PBE+U gives tetragonal BaEu<sub>2</sub>S<sub>7</sub>Zr<sub>2</sub> (I4/mmm) an a of 5.003 Å and a c-axis lattice parameter of 24.81 Å. MACE-MPA-0 (machine-learned potential) gives tetragonal EuPb<sub>3</sub> (P4/mmm) (+5.4% shear strain between [110] and [001]) a strain energy per atom of 6.132 meV/atom and a shearing stress of 1.195 GPa. LDA gives cubic Co<sub>7</sub>Ge<sub>6</sub>Hf<sub>4</sub> (Im-3m) a volume of 13 Å^3/atom. PET-MAD-S 1.6 (machine-learned potential) gives monoclinic Cd<sub>10</sub>SSe<sub>8</sub>Te (Cm) a formation energy per atom of -0.7 eV atom⁻¹. RPBE gives a freestanding sheet of Bi<sub>3</sub>SbSe<sub>2</sub>Te<sub>4</sub> (remark: doubtful) an E<sub>vac</sub> − E<sub>CBM</sub> of 4.6 eV. r2SCAN predicts that tetragonal N<sub>2</sub>OTi<sub>2</sub> (I4/mmm) has a Debye temperature from elastic wave velocities of 522.8 K. PBE gives monoclinic Ag<sub>3</sub>In<sub>3</sub>Li<sub>2</sub> (Cm) (-1.5% biaxial strain in the (001) plane) a volume of 19 Å^3/atom. MEAM (force field) gives MnFe4 (I4/mmm) (+1% biaxial strain in the (001) plane) (remark: doubtful: it relaxed to a cell whose proportions differ from the given one's by over 8%) a strain energy per atom of 0.730 meV/atom and a mean biaxial stress (tension positive) of 0.911 GPa.